crystal & system & theory & remark & result \\
\hline
SiF₄ adsorbed on bare θ-TaN(0001), ending in Ta & coverage 1.12 × 10¹⁴ cm⁻², molecular state & r2SCAN+rVV10 & the surface is metastable, as it has a lower form; at best metastable, as a reacted form is lower in r2SCAN+rVV10 & closest bonding distance of adsorbate F to surface Ta 2.19 Å; largest Δd(Si-F) on adsorption 0.183 Å \\
atomic F adsorbed on the clean TaC(100) surface & 0.78 adsorbates per nm² & vdW-DF2 & - & closest bonding distance of adsorbate F to surface Ta 1.95 Å \\